Computed values

DFT-r2SCAN run on LaZnSbO [P4/nmm] finished: mean phonon frequency = 173 cm-1, Debye temperature of the mean phonon frequency = 332 K, widest phonon gap = 51 cm-1, zero point energy = 32.2 meV/atom, isochoric specific heat at 298 K = 0.270 J/(g K)
DFT-r2SCAN run on Cu₇Ag [I4/mmm] finished: mean phonon frequency (Cu) = 162 cm-1, mean phonon frequency (Ag) = 143 cm-1
r²SCAN+rVV10 run on rubidium copper trichloride [C2/c] finished: mean phonon frequency (Rb) = 63 cm-1, mean phonon frequency (Cu) = 149 cm-1, mean phonon frequency (Cl) = 162 cm-1
DFT-r2SCAN run on Al₁₀Ge₂O₁₉ [Cmc2₁] finished: mean phonon frequency (Al) = 453 cm-1, mean phonon frequency (Ge) = 296 cm-1, mean phonon frequency (O) = 520 cm-1
DFT-r2SCAN run on BaGa₂Sb₂O₇ [R32] finished: mean phonon frequency (Ba) = 87 cm-1, mean phonon frequency (Ga) = 254 cm-1, mean phonon frequency (Sb) = 163 cm-1, mean phonon frequency (O) = 422 cm-1
DFT-r2SCAN run on Ca₂VO₃(AsO₄) [Cm] finished: mean phonon frequency (Ca) = 219 cm-1, mean phonon frequency (V) = 421 cm-1, mean phonon frequency (As) = 329 cm-1, mean phonon frequency (O) = 437 cm-1
r²SCAN+rVV10 run on C₁₂H₂₄CaCl₂N₆O₇ [C2] finished: mean phonon frequency (Ca) = 216 cm-1, mean phonon frequency (C) = 894 cm-1, mean phonon frequency (O) = 422 cm-1, mean phonon frequency (N) = 736 cm-1, mean phonon frequency (H) = 1690 cm-1, mean phonon frequency (Cl) = 122 cm-1
DFT-r2SCAN run on GGG (gadolinium gallium garnet) finished: mean phonon frequency (Gd) = 138 cm-1, mean phonon frequency (Ga) = 246 cm-1, mean phonon frequency (O) = 452 cm-1
DFT-r2SCAN run on SrAg₂Ge₂ [I4/mmm] finished: mean phonon frequency (Sr) = 108 cm-1, mean phonon frequency (Ag) = 89 cm-1, mean phonon frequency (Ge) = 147 cm-1
r²SCAN+rVV10 run on cadmium diarsenide [P4₁2₁2] finished: mean phonon frequency (Cd) = 100 cm-1, mean phonon frequency (As) = 174 cm-1
r²SCAN+U run on La₂CoGaO₆ [R3̄] finished: mean phonon frequency (La) = 134 cm-1, mean phonon frequency (Co) = 335 cm-1, mean phonon frequency (Ga) = 244 cm-1, mean phonon frequency (O) = 409 cm-1
DFT-r2SCAN run on Cu₂ZnF₈ [P2₁/c] finished: mean phonon frequency (Cu) = 286 cm-1, mean phonon frequency (Zn) = 185 cm-1, mean phonon frequency (F) = 314 cm-1
DFT-r2SCAN run on Ti2PbC [P63/mmc] finished: mean phonon frequency (Ti) = 252 cm-1, mean phonon frequency (Pb) = 94 cm-1, mean phonon frequency (C) = 547 cm-1
r²SCAN+rVV10 run on Ag₂ZnGeTe₄ [I4̄] finished: mean phonon frequency (Ag) = 81 cm-1, mean phonon frequency (Zn) = 137 cm-1, mean phonon frequency (Ge) = 177 cm-1, mean phonon frequency (Te) = 111 cm-1
r²SCAN+rVV10 run on C₄H₆CdClN₂O₄P [P1̄] finished: mean phonon frequency (Cd) = 114 cm-1, mean phonon frequency (C) = 866 cm-1, mean phonon frequency (P) = 610 cm-1, mean phonon frequency (O) = 462 cm-1, mean phonon frequency (N) = 723 cm-1, mean phonon frequency (H) = 1668 cm-1
DFT-r2SCAN run on RbZnBe₃F₉ [P6̄c2] finished: mean phonon frequency (Rb) = 77 cm-1, mean phonon frequency (Zn) = 191 cm-1, mean phonon frequency (Be) = 710 cm-1, mean phonon frequency (F) = 314 cm-1